First-principles data

compound & space group & case & functional & remark & work function [eV] & observed \\
\hline
Zr$_2$VSe$_6$ & - & neutral antisite vanadium on the Zr sublattice in a sheet, 36-atom cell & DFT-r2SCAN & - & 5.96 & - \\
zirconium monotelluride & No. 129 & 2D form, 2 layers & r2SCAN+rVV10 & - & 3.67 & - \\
NbIr & - & (001) thin film, about 10 Å thick, with V for the outermost Nb & DFT-r2SCAN & - & 4.38 & - \\
Ag$_3$Sn & No. 139 & (100) surface plane, 4.2 Å film & DFT-HSE06 & doubtful: the k-mesh, or the interpolation on it, may be too coarse & 4.26 & - \\
Mn$_4$FePtNi$_4$ & No. 83 & (110) surface plane, 18.8 Å film & DFT-PBEsol & - & 4.01 & - \\
Heusler ZrNi$_2$Ga & No. 225 & (110) surface plane, 6.4 Å film & DFT-HSE06 & - & 3.77 & - \\
ZrNb$_3$Al$_2$C$_2$ & No. 156 & (11$\bar{2}$0) surface plane, 7.8 Å film & optB88-vdW & - & 3.16 & - \\
HfCo$_6$Zn$_5$ & No. 65 & (010) surface plane, 12.2 Å film & DFT-PBEsol & - & 4.77 & - \\
BaAuGa$_2$ & No. 166 & (11$\bar{2}$0) surface plane, 8.8 Å film & DFT-r2SCAN & - & 2.90 & - \\
TiCoNiCu & No. 99 & (110) surface plane, 6.3 Å film & PBEsol+SOC & - & 4.72 & - \\
HfGeS & No. 129 & (100) surface plane, 3.6 Å film & DFT-HSE06 & - & 4.48 & - \\
SrNbIr & P4/nmm & (100) surface, 11.3 Å film & r2SCAN+D3(BJ) & - & 3.19 & - \\
Ti$_2$TaNbC$_3$ & No. 160 & (11$\bar{2}$0) surface plane, 4.6 Å film & DFT-PBEsol & - & 3.65 & - \\
SrSb2 & P21/m & (010) surface, 13.0 Å film & DFT-PBEsol & - & 3.54 & - \\
FeSi-type chromium monogermanide & - & (001) surface plane, 4.7 Å film & DFT-PBEsol & - & 4.54 & - \\
Ti$_2$Ru$_5$Al$_3$ & No. 10 & (110) surface plane, 11.1 Å film & HISS & - & 3.70 & - \\
scandium(I) chloride & No. 166 & 2D form, 2 layers & TM & - & 4.40 & - \\
NbAu4 & I4/m & (110) surface, 9.0 Å film & DFT-HSE06 & - & 5.11 & - \\
Hf$_2$AlB$_6$ & - & (10$\bar{1}$0) thin film, about 9 Å thick ({11-20} on the underlying hexagonal axes), with Ti for the outermost Hf & DFT-PBEsol & - & 4.68 & - \\
BaZn & - & (110) film, about 11 Å thick, with Zr for the outermost Ba & DFT-PBEsol & - & 3.81 & - \\
indium metal & No. 176 & (10$\bar{1}$0) surface plane, 10.1 Å film & DFT-HSE06 & - & 3.95 & In (phase not stated): work function = 4.12 eV (polycrystal or average over low-index faces) \\
TiSnS$_4$ & No. 14 & (001) surface plane, 9.1 Å film & DFT (LDA) & - & 5.18 & - \\
Hf$_2$RuRh & No. 225 & (110) surface plane, 9.1 Å film & DFT-PBEsol & - & 4.33 & - \\
CrPO$_5$ & - & Si$_{P}$ in a sheet, 1 in 4 & DFT-r2SCAN & - & 7.48 & - \\